Formula; Space group; Case; Theory; Remark; Result; expt.
polar orthorhombic (Pca21) HfO2; -; (001) film at 0% biaxial strain, uniform polarization reversal with the polar and spacer layers swapping roles; DFT-LDA; not checked against measurements; "switching barrier 83.2 meV per formula unit; spontaneous polarization (half the charge switched along c) 56.8 μC/cm²"; -
Sr- and O-deficient SrTiO3 perovskite (1 V_Sr and 1 V_O in 4 formula units); -; lowest arrangement found, stress-free, space group P1, pseudocubic axes a ≤ b ≤ c; PBEsol on r2SCAN+rVV10 geometries; not checked against measurements; "mean Born effective charge of O along a -2.93 e; mean Born effective charge of O along b -2.63 e; mean Born effective charge of O along c -2.77 e"; -
the aqueous cleavage of the Si-N bond of SiH(OH)2-NHSiH3 (a cluster model of silicon nitride) by HF; -; 3 further explicit waters, etchant at 1 mol/L, associative path; DLPNO-CCSD(T)/CBS//B3LYP-D4 plus ωB97M-V/SMD solvation; this method missed its lab check; "Gibbs energy of the reactant complex relative to the separated reactants (25 °C) 25.3 kJ/mol; Gibbs energy of the first transition state relative to the separated reactants (Si-F forms, 25 °C) 55.9 kJ/mol; Gibbs energy of the intermediate relative to the separated reactants (adduct, 25 °C) -15.0 kJ/mol; Gibbs energy of the second transition state relative to the separated reactants (Si-N breaks, 25 °C) -12.1 kJ/mol; Gibbs energy of the product complex relative to the separated reactants (25 °C) -37.5 kJ/mol"; -
reaction Rh(acac)(cod)(g) + 25/2 H2(g) → Rh(s) + 2 CO(g) + 11 CH4(g); -; acac: acetylacetonate, cod: 1,5-cyclooctadiene; ωB97M(2) with measured sublimation enthalpies; the same calculation in ωB97M-V missed its lab check; reaction enthalpy at 298 K -8.19 eV; -
amorphous Ga-Zn oxide (Ga:Zn = 1:5); -; "Zn atom (bonded to 4 O; 3.88 Å from the defect) (the higher in shift of 2 such) at an O vacancy holding one H (charge -1; as H on metal; the missing O was bonded to 4 Zn; nearest metals Zn at 1.8 Å, Zn at 1.8 Å, Zn at 2.2 Å, Zn at 2.7 Å and Zn at 3.3 Å)"; r2SCAN meta-GGA; "not checked against measurements; a learned potential made the glass; metals trap two of the electrons, and in HSE06 such forms are almost never as stable as charge +1; without the cell's charged background, about 0.2 eV higher per unit of positive charge; with the core hole its sign may differ"; "initial-state Zn 1s binding-energy shift (relative to its element's mean in the defect-free film) -0.08 eV; initial-state Zn 1s binding-energy shift (relative to the same atom without the defect) 0.06 eV"; -
ruthenium; P63/mmc, no. 194; substitutional Ar on the Ru site at a prismatic ⟨a⟩ edge dislocation, Burgers vector 1/3⟨11-20⟩, line along [0001], glide plane (1-100), one defect per 8.5 Å of line; DFT (PBEsol); -; "distance from Ar to its nearest atom (in the bulk) 2.67 Å; Löwdin charge of Ar (in the bulk) 0.39 e"; -
F_O defect in a-In-Zn-O (In/Zn = 2/1); -; at an O site originally bonded to Zn at 1.96 Å, Zn at 2.04 Å, In at 2.13 Å, In at 2.20 Å; r2SCAN meta-GGA; "a learned potential made the glass; not checked against measurements; one site in one model"; "reaction energy of filling the O vacancy (negative if favourable) (from ½F2, charge 0 when empty and +1 when filled, Fermi level at the conduction band minimum) -4.97 eV; reaction energy of filling the O vacancy (negative if favourable) (from ½F2, charge +2 when empty and +1 when filled, Fermi level at the conduction band minimum) -3.88 eV"; -
diamond cubic silicon; Fd-3m, no. 227; complex of a substitutional Sb atom and a substitutional C atom (Sb(Si)–C(Si)), charge 0, spin 1/2, about C3v symmetry, nucleus: Si with 4 Si at 2.36 Å, 8.08 Å from the atom with the most spin, mean of 3 alike; DD-PBE0 on HSE06 geometries; -; net spin on the atom (in its Voronoi cell) 0.015 electrons; -
monoclinic (P21/c) Hf0.5Zr0.5O2 where Ga occupies 3.12% of the cation sites and F occupies 1.56% of the anion sites; -; stress-free, one quasi-random Zr16Hf15GaO63F cell; r2SCAN+rVV10; not checked against measurements; energy relative to the polar Pca21 phase -38.2 meV per formula unit; -
wurtzite AlN alloyed with Lu at 16.7% of the cation sites; -; (0001) film at +1% biaxial strain, one quasi-random Al40Lu8N48 cell, uniform polarization reversal through the layered hexagonal structure; r2SCAN+rVV10; "this method missed its lab check; real films switch at far lower fields"; "intrinsic coercive field from the path's steepest slope (forward) 28.4 MV/cm; intrinsic coercive field from the path's steepest slope (backward) 28.4 MV/cm"; -
amorphous InGaZnO4 generated with a cooling rate of 3 K/ps; -; "In atom (neighbours O at 2.13, 2.15, 2.17, 2.25 and 2.38 Å; H at 1.92 Å; nearest metal Ga at 3.14 Å; 1.92 Å from the defect) at an O vacancy holding two H (charge +2; as one H on metal and a hydroxyl; the missing O was bonded to 3 In and 1 Zn; nearest metals In at 2.1 Å, In at 2.1 Å, In at 2.6 Å, Zn at 2.7 Å and Ga at 3.2 Å)"; LAK ΔSCF on r2SCAN geometries; "not checked against measurements; a learned potential made the glass; without the cell's charged background, about 0.2 eV higher per unit of positive charge"; core-level In 3d binding-energy shift (relative to its element's mean in the defect-free film) 0.16 eV; -
gaseous Mo(O)Et; -; name: ethyloxomolybdenum; ωB97M-V//ωB97X-D3(BJ); -; ground-state spin multiplicity 4; -
gas-phase dissociative electron attachment e⁻ + AlEtCl → AlCl⁻ + C2H5; -; -; ωB97M-V//ωB97X-D3(BJ); not checked against measurements; thermochemical threshold energy at 0 K 1.08 eV; -
bare (010) surface of NiSi (space group Pnma, b < a and b < c); -; "Ta atom (in Cl3Ta; bonded to 3 Cl, and to Si and 2 Ni of the surface) of reacted TaCl5 (split into Cl3Ta (on Ni and Si) and 2 × Cl (on Si)), coverage 0.89 per nm²"; r2SCAN on r2SCAN+rVV10 geometries; "the thin slab distorts; the surface is metastable, as it has a lower form; other products may be lower"; "Bader charge of Ta (ground state) 1.72 e; Bader charge of Ta (with the core hole, counting its charge) 1.17 e; adsorbate's gain of Bader electrons with the core hole (which overstates the charge transfer) 1.35"; -
clean (110) facet of W; -; "reaction MoF6 → MoF5* + F* at a full inhibitor layer of pyridine (bound by pyridine → C5H4N* + ½ H2; 4.7 per nm²), less one molecule per cell,, 1.48 nm² cell"; r2SCAN+rVV10; "not checked against measurements; from a constrained structure, not a true saddle; the inhibitors move aside, over an unknown barrier; the top may be a constrained point on the way into the layer"; "transition-state energy (relative to the separated reactants) -2.36 eV; shift of the transition-state energy by the inhibitor (inhibited less uninhibited surface, each at its best site) 0.88 eV"; -
wurtzite ZnO with S on 2.08% of the anion sites; -; stress-free, Zn48O47S cell, single domain; DFT (PBEsol); not checked against measurements; "piezoelectric constant e33 1.23 C/m²; piezoelectric constant e31 -0.63 C/m²; piezoelectric constant e15 -0.49 C/m²; piezoelectric constant e31,f of a clamped film -1.25 C/m²"; -
amorphous Si3N4 with surface densities of 4.3 NH2 and 4.3 NH per nm²; -; "tetrakis(dimethylamido)hafnium adsorbed on a full inhibitor layer of benzotriazole (bound by benzotriazole + NH2* → C6H4N3* + NH3; 3.4 per nm²), less one molecule per cell,, 1.16 nm² cell, gas at 10 Pa"; transition-state theory on rev-vdW-DF2//r2SCAN+rVV10; "not checked against measurements; one patch of a glass that a learned potential made; the slab has a lower form; with estimated vibrations"; log10 of the equilibrium fractional coverage by the intact molecule, ignoring reactions (250 °C) -7.6; -
isolated neutral Rb–Ba atom pair; -; lowest electronic state found, relative to the separate atoms; scalar-relativistic PBE0; not checked against measurements; "interaction energy (0.8 Å apart) 613.7 eV; interaction energy (0.9 Å apart) 396.8 eV; interaction energy (1 Å apart) 269.4 eV; interaction energy (1.1 Å apart) 188.3 eV; interaction energy (1.2 Å apart) 133.8 eV; interaction energy (1.3 Å apart) 95.65 eV"; -
uncovered (110) face of molybdenum; -; "Cl atom (in Cl3Hf; bonded to Hf, and to Mo of the surface; one of 2 alike) of the adsorbed product of the step HfCl4 → HfCl3* + Cl*, coverage 0.89 per nm²"; PBEsol ΔSCF on r2SCAN+rVV10 geometries; "not checked against measurements; the product may have lower forms"; core-level Cl 2p3/2 binding-energy shift (relative to Cl bonded to Hf in gaseous HfCl4, after adding the adsorbate-free surface's work function) -2.17 eV; -
clean (111) facet of Cu; -; "reaction Ru(dmbd)(CO)3 → Ru(dmbd)(CO)2* + CO* (Ru(dmbd)(CO)3 = tricarbonyl(2,3-dimethylbutadiene)ruthenium) at a full inhibitor layer of ethanol (bound by EtOH → C2H5O* + ½ H2; 4.7 per nm²), less one molecule per cell,, 1.48 nm² cell"; optB88-vdW//r2SCAN+rVV10; "not checked against measurements; an unconfirmed saddle; the inhibitors move aside, over an unknown barrier; the top may be a constrained point on the way into the layer"; "transition-state energy (relative to the separated reactants) 0.20 eV; activation barrier (from the adsorbed state) 1.03 eV"; -
rhodium silicide; P213, no. 198; freestanding [100]-oriented nanowire, 0.59 nm in diameter,, 10 atoms per repeat, as Rh5Si5, 300 K, current along the wire; PBEsol on rescaled r2SCAN geometries; "not checked against measurements; partly reconstructed from the ideal cut"; "ballistic conductance (Fermi level shifted by -0.2 eV) 1.34 G₀; ballistic conductance (Fermi level shifted by -0.1 eV) 1.01 G₀; ballistic conductance (Fermi level shifted by +0.1 eV) 1.00 G₀; ballistic conductance (Fermi level shifted by +0.2 eV) 1.02 G₀"; -
an extra Cu atom in amorphous As2Se3; -; charge 0, mean over cells' lowest sites; PBEsol on r2SCAN geometries; "not checked against measurements; a learned potential made the glass; the guest binds to a flaw of the glass in some cells"; "solution energy (against bulk Cu) 0.09 eV; solution energy (against a free Cu atom) -3.98 eV"; -
second TS in the aqueous Sc-O bond-breaking reaction between HCl and the Sc(OH)F(H2O)-OSc(OH)2(H2O) cluster model of Sc2O3; -; "3 further explicit waters, etchant at 1 mol/L, its parts already together, a path on which the metal first binds the new group; at this point: 2 H transfers"; B3LYP-D4/C-PCM; -; "Sc-O distance (bond to the leaving group) 2.371 Å; magnitude of the imaginary frequency 764 cm-1"; -
Mo30Si45N25 as a non-crystalline solid; -; melt-quenched; DFT (PBEsol); a learned potential made the glass; "shortest distance from N to the nearest N 2.44 Å; shortest distance from N to the nearest Mo 1.88 Å; shortest distance from N to the nearest Si 1.65 Å; shortest distance from Mo to the nearest Mo 2.49 Å; shortest distance from Mo to the nearest Si 2.34 Å; shortest distance from Si to the nearest Si 2.25 Å"; -
gaseous AlH(OtBu); -; name: (tert-butoxo)hydridoaluminium; ωB97M-V//ωB97X-D3(BJ); -; "Al 3p share of the orbital emptied by vertical ionization 34 %; Al 3s share of the orbital emptied by vertical ionization 33 %; H 1s share of the orbital emptied by vertical ionization 14 %; O 2p share of the orbital emptied by vertical ionization 10 %; share of the orbital emptied by vertical ionization that lies outside the free atoms' occupied shells 7 %; root-mean-square radius of the orbital emptied by vertical ionization 1.8 Å"; -
tungsten disilicide; I4/mmm, no. 139; (110) face, axes: 3.2 × 3.2 × 7.9 Å; r2SCAN+rVV10//rev-vdW-DF2; not checked against measurements; work function 4.3 eV; WSi2 (I4/mmm): work function = 4.62 eV
ruthenium monosilicide; Pm-3m, no. 221; B bound to the Si vacancy, B next to 4 Ru and 1 Si; RPBE on rescaled r2SCAN geometries; not checked against measurements; "binding energy of interstitial B to the vacancy (positive if they attract, without zero-point energy) 1.32 eV; binding energy of interstitial B to the vacancy (positive if they attract, with zero-point energy from r2SCAN) 1.37 eV"; -
Mg; P63/mmc; I2 stacking fault on (0001); r2SCAN meta-GGA; not checked against measurements; "fault energy 50.8 mJ/m²; fault energy before relaxation 51.6 mJ/m²"; -
A-lanthanum oxide; -; Zn substitutional on La (Zn(La)); HSE06 hybrid DFT; "a further charge may be stable; not checked against measurements"; "highest stable charge 1 e; lowest stable charge -3 e"; -
α-alumina; R-3c, no. 167; P substitutional on O (P(O)), net spin 1 μB at charge 0 and 0 μB at charge -1; HISS; such barriers missed their lab check, and real ones can be far lower; "classical capture barrier from the configuration-coordinate curves (electron capture at charge 0) 1.97 eV; Marcus capture barrier (electron capture at charge 0) 2.00 eV"; -
quartz (silica); P3221, no. 154; As substitutional on Si (As(Si)), net spin 1 μB at charge 0 and 0 μB at charge -1; DD-r2SCAN + one-dimensional multiphonon theory with HSE06 coupling; "one charge is never the lowest (negative U); such values missed their lab check badly, and real capture can be far faster"; direct multiphonon capture cross-section at 300 K (electron capture at charge 0) 1.1e-20 cm²; -
non-crystalline In-Zn oxide of metal composition In:Zn = 1:1; -; "O atom (bonded to 3 In; 2.42 Å from the defect) at an O vacancy holding two H (charge 0; as two H on metals; the missing O was bonded to 4 In; nearest metals In at 2.1 Å, In at 2.2 Å, In at 2.2 Å, In at 2.3 Å and Zn at 3.5 Å)"; HSE06 on r2SCAN geometries; "such values missed their lab check; a learned potential made the glass"; quadrupole coupling C_Q of ¹⁷O 5.89 MHz; -